With BEEF-vdW, we obtain for ordered Ba0.25Sr0.75S (P4/mmm, No. 123) (remark: doubtful) an electron band mass of 0.46 m_e.
Calculations on ordered Cd0.8Mg0.2Se0.1S0.1Te0.8 (P1, No. 1) with DFT (PBEsol) yield an electron band mass of 0.08 m_e.
Calculations on SrRhO6At (P312, No. 149) with SCAN+rVV10 yield an electron band mass of 1.53 m_e.
With DFT-LDA, we obtain for ZrSn2S6 (P-31m, No. 162) an electron band mass of 0.49 m_e.
Calculations on a sheet of LuOBr (R-3m) (2 layers) with r2SCAN+D3(BJ) yield an electron band mass of 0.88 m_e.
With HISS+SOC, we obtain for HfSeHBr (R3m) an electron band mass of 0.60 m_e.
Calculations on BiSb3V4O16 (P2, No. 3) with DFT (PBEsol) (remark: doubtful: two programs disagree under PBEsol) yield an electron band mass of 1.66 m_e.
With PBEsol+D3(BJ), we obtain for ordered Ba0.5Sr0.5Te (R3m, No. 160) an electron band mass of 0.45 m_e.
With SG4, we obtain for Fr2KCl3 (P-3m1, No. 164) an electron band mass of 0.41 m_e.
Calculations on Ag2HgGeS3Te (Cm, No. 8) with r2SCAN meta-GGA (remark: doubtful: the gap is so narrow that the bands may be inverted) yield an electron band mass of 0.09 m_e.
With rev-vdW-DF2, we obtain for Ga2Se5 (C2/m, No. 12) an electron band mass of 0.18 m_e.
Calculations on SrSiV2O8 (P-3, No. 147) with BEEF-vdW (remark: doubtful) yield an electron band mass of 3.93 m_e.
With rev-vdW-DF2, we obtain for In3Ga3Se4Te2 (Cm, No. 8) (remark: doubtful: the gap is so narrow that the bands may be inverted) an electron band mass of 0.07 m_e.
With r2SCAN meta-GGA, we obtain for ordered Mg0.25Cd0.75Se0.25Te0.75 (Pm, No. 6) an electron band mass of 0.13 m_e.
Calculations on LuScTa2O8 (P2, No. 3) with r2SCAN meta-GGA yield an electron band mass of 1.80 m_e.
With TASK, we obtain for aluminum antimonide (P4_2/mnm, No. 136) an electron band mass of 0.25 m_e. In the lab, AlSb (zincblende, F-43m) shows an electron mass of 0.29 m_e (conductivity).
With r2SCAN meta-GGA, we obtain for Cd2Al8Sb2AsP5Se2 (Pm) (remark: doubtful) an electron band mass of 0.38 m_e.
Calculations on GeGaF5 (C2/c, No. 15) with HLE17 yield an electron band mass of 1.07 m_e.
Calculations on Sr3SiS (Imma, No. 74) with vdW-DF yield an electron band mass of 0.16 m_e.
Calculations on Sc2BiSbTe6 (Pm) with HSEsol (remark: doubtful) yield an electron band mass of 0.75 m_e.
Calculations on La2YIn3Te6 (C2/m, No. 12) with r2SCAN meta-GGA (remark: doubtful) yield an electron band mass of 0.65 m_e.
With r2SCAN+D3(BJ), we obtain for ordered Hf0.5Zr0.5Sn3S8 (Cm, No. 8) (remark: doubtful) an electron band mass of 0.53 m_e.
Calculations on HgIn4P4S (R3m, No. 160) with DFT-LDA (remark: doubtful: the gap is so narrow that the bands may be inverted) yield an electron band mass of 0.03 m_e.
Calculations on CdSn3At8 (Pm, No. 6) with rVV10 yield an electron band mass of 0.21 m_e.